First-principles data

| Compound | Case | Functional | Remark | V_2 − V_1 (mean electrostatic potential at each layer's atoms, layers numbered from the bottom) [mV] | V_3 − V_2 (mean electrostatic potential at each layer's atoms, layers numbered from the bottom) [mV] | V_4 − V_3 (mean electrostatic potential at each layer's atoms, layers numbered from the bottom) [mV] | V_5 − V_4 (mean electrostatic potential at each layer's atoms, layers numbered from the bottom) [mV] | V_6 − V_5 (mean electrostatic potential at each layer's atoms, layers numbered from the bottom) [mV] |
|---|---|---|---|---|---|---|---|---|
| 6-layer WS₂ stacked as AbA BcB CaC AbA BcB AbA (anion sites upper case, cation sites lower case) | bottom-up stacking notation, uppercase anions | rev-vdW-DF2 with spin-orbit coupling | not checked against measurements | -51.7 | -60.6 | -60.7 | -59.8 | 50.7 |